DFT results

At the vdW-DF-cx level, Bi substituting for Te in MgTe in Cmc21 (under +1.5% of biaxial strain in the (10-10) plane, 1 in 16) shows a net spin moment of the cell of 1 μB and a largest spin moment on one atom of 0.541 μB.

According to PBE, a neutral H interstitial in Al4As3P in P-43m (32-atom cell) (remark: doubtful: the moment doesn't fit the electron count, so bands are partly filled on this k-mesh) has a net spin moment of the cell of 0.799 μB and a largest spin moment on one atom of 0.121 μB.